Calculated properties

compound; space group; theory; result
tetragonal SrIrPdAl₂; #129; r²SCAN; "R at λ = 450 nm 56 %; R at λ = 550 nm 57 %; R at λ = 633 nm 59 %; R at λ = 650 nm 61 %"
tetragonal TiTaVO₆; #102; r2SCAN+U; "electron DOS mass mde 8.1 m₀; CB effective density of states at 300 K 5.8e+20 cm^-3; energy of the next same-spin conduction band above the lowest conduction band 0.00 eV; mh 11 m₀; valence band DOS mass 8.1 m₀; effective density of states for holes at T = 300 K 5.7e+20 cm^-3"
orthorhombic K₂FeO₄; #62; r2SCAN+U; "electron DOS mass mde 12 m₀; CB effective density of states at 300 K 1e+21 cm^-3; energy of the next same-spin conduction band above the lowest conduction band 0.00 eV; mh 12 m₀; valence band DOS mass 17 m₀; effective density of states for holes at T = 300 K 1.8e+21 cm^-3"
hexagonal Ga(IO₃)₃; #173; r²SCAN; "electron DOS mass mde 0.93 m₀; CB effective density of states at 300 K 2.2e+19 cm^-3; spacing of the two lowest CBs 0.11 eV; mh 12 m₀; valence band DOS mass 16 m₀; effective density of states for holes at T = 300 K 1.6e+21 cm^-3"
monoclinic BaAgCuCl₅; #15; r2SCAN+U+rVV10; formation enthalpy -1.48 eV atom⁻¹
tetragonal ZrV₄Mn₅; #123; r²SCAN; Zr local moment -0.71 μB
tetragonal TiMn₂Co₅; #139; r²SCAN; "σ_abs/V for a small spherical nanoparticle in water at λ = 400–700 nm 11 μm²/μm³; σ_abs/V for a small spherical nanoparticle in water at λ = 700–1350 nm 3.7 μm²/μm³"
Ba4PuRu3O12; R-3m; r2SCAN+U; Pu local moment 3.43 μB